## bare tungsten (110) substrate, band of the skeletal bend at CH bonded to two C and two W (mixed with the skeletal bend at C bonded to two C, N and two W; one mode per cell) at the reacting site after the step aniline → NHPh* + H* (aniline dissociates at a bond to H), cell area 1.1 nm²
r2SCAN+rVV10 results
remark: the product may have lower forms
relative contribution of the named vibration to the band: 19 %

## H elimination from adsorbed SiH3Cl to adsorbed SiH2Cl on Si-terminated IrSi(011) (lattice axes b < a < c) carrying 19.1 Ir/nm², surface cell area 1.57 nm²
rev-vdW-DF2 results
remark: this method missed its lab check on clean surfaces' barriers; an adsorbed state may be short-lived; the saddle is mainly another motion than the bond's breaking
reverse activation barrier from the separately adsorbed products: 2.03 eV

## amorphous In-Ga-Zn oxide (In:Ga:Zn = 2:1:2), O atom (bonded to 1 In and 3 Zn; 3.10 Å from the defect) at interstitial H (charge -1; as a hydroxyl; nearest metals In at 2.6 Å, In at 2.6 Å, Zn at 2.8 Å, In at 2.9 Å and Zn at 3.1 Å)
HSE06 on r2SCAN geometries results
remark: such values missed their lab check; a learned potential made the glass; it may ionize in a larger cell; metals trap two of the electrons, and in HSE06 such forms are almost never as stable as charge +1
¹⁷O quadrupolar coupling constant C_Q: 4.29 MHz

## aqueous Al-P scission with HCl as the etching species (Al(OH)2(H2O)-PH2 cluster for AlP), 1 M pre-complexed etchant, +3 explicit H2O, new metal-ligand bond forms first
r2SCAN-D4/SMD//B3LYP-D4 results
remark: this method missed its lab check; in ωB97M-V/SMD it lies below a neighboring minimum, so is no barrier from that side; includes the metal's uptake of water; the metal may hold too few waters
free energy at 25 °C of the third activated complex (cleavage of the Al-P bond) with the separated reactants taken as zero: -68.9 kJ/mol

## p(2×2)-reconstructed Ge(100) slab (initially adsorbate-free, tilted dimers) with Br added at a surface density of 1.6 nm⁻², recoil ejection of GeBr from the surface, single trajectory, recoil energy 6.775 eV, whole GeBr group kicked along the outward surface normal, 3 Ge–Ge bonds to the surface, group's Ge atom 2.18 Å below the topmost atom, 1.28 nm² cell, 0 K
r2SCAN molecular dynamics results
backward pull on the GeBr unit 214.81 fs into the trajectory: 0.61 eV/Å
backward pull on the GeBr unit 286.25 fs into the trajectory: 0.27 eV/Å

## α-cristobalite SiO2(101) with 4.9 single silanols per nm², C atom (in C4H9O2Sb; bonded to H, O and C) of the adsorbed product of the step O-Sb(OEt)2* + H → O-Sb(OEt)(OCHMe)* + H2 (earlier: Sb(OEt)3 binds at O-H and loses OEt as EtOH), coverage 0.61 per nm²
HSE06 ΔSCF on r2SCAN+rVV10 geometries results
remark: not checked against measurements; the product may have lower forms; less sure, as electrons probably drifted into a level that the hole pulls down; about the mean of a spin-split line
core-level C 1s binding-energy shift (relative to C bonded to 2 H, O and C in gaseous Sb(OEt)3): -0.68 eV

## Ge4SeS3 [P-1], Si on Ge's site, an ordered alloy, on the 2i site with 3 S neighbours at a mean 2.44 Å, with the pure elements as reservoirs
r2SCAN+rVV10 with HSE06 band edges results
remark: not checked against measurements
formation energy (E_F = E_g/2): 0.35 eV
energetically most favorable charge state, Fermi level halfway between VBM and CBM: 0.00 e

## OH-terminated MgO(111) with a bridging OH density of 13.1 nm⁻², Hf atom (bonded to 4 N, and to O of the surface) of intact adsorbed Hf(NMe2)4, areal coverage of 1.09 per square nanometer
PBEsol ΔSCF on r2SCAN+rVV10 geometries results
remark: its lab check passed, but had no case like this; its calibration, in a metal, may not carry over; less sure for a transition metal in a compound
Hf 4f7/2 binding energy (referenced to the vacuum level of the adsorbate-free surface, calibrated to one measured line): 18.46 eV